First-principles data

1. ordered K0.5Na0.5CaCl3 in #146: r²SCAN cell volume per atom 28.2 A^3/atom
2. Ge1 Hf2 O8 Zr1 in #121: r²SCAN cell volume per atom 10.9 A^3/atom